Formula & Case & Theory & Remark & Result \\
\hline
AlMeCl2 adsorbed on bare TiN(100) & 0.86 intact molecules per nm² & rev-vdW-DF2 & - & shortest Al_ads–N_surf bond distance 1.91 angstrom \\
AlCl3 adsorbed on amorphous Si3N4 with 4.3 NH2 and 4.3 NH per nm² & coverage 0.86 per nm², intact & r2SCAN+rVV10 & one small patch, and a learned potential made the glass; the surface is metastable, as it has a lower form & shortest Al_ads–N_surf bond distance 1.91 angstrom; length of the shortest N-H···Cl H-bond, measured from the surface H atom to the acceptor 2.43 angstrom; largest change in d(Al–Cl) from the free to the adsorbed molecule 0.085 angstrom \\